DFT results

Within r²SCAN, a neutral O vacancy in BaNi2(AsO4)2 in R-3 is found to have a vacancy-induced change in total magnetic moment of 0.00 μ_B.
Va(N)^{0} in FeN3Sr3 in P63/m was studied in r²SCAN, where its vacancy-induced change in total magnetic moment equals 0.89 μ_B.
Within r²SCAN, Va(Ag)^{0} in Ag2BeGeS4 in I-4 is found to have a vacancy-induced change in total magnetic moment of 0.00 μ_B.
Va(Sn)^{0} in AuCa3Sn3 in Imm2 was studied in r²SCAN, where its vacancy-induced change in total magnetic moment equals 0.00 μ_B.
Within r²SCAN+rVV10, a neutral Cd vacancy in BaCdSb2 in Pnma is found to have a vacancy-induced change in total magnetic moment of 0.00 μ_B.
Va(O)^{0} in AlNbO4 in Pbcn was studied in r²SCAN, where its vacancy-induced change in total magnetic moment equals 0.00 μ_B.
Within r²SCAN, a neutral O vacancy in GaRuO4 in P21/c is found to have a vacancy-induced change in total magnetic moment of 0.02 μ_B.
Va(Te)^{0} in GeSc4Te4 in C2/m was studied in r²SCAN+rVV10, where its vacancy-induced change in total magnetic moment equals 0.00 μ_B.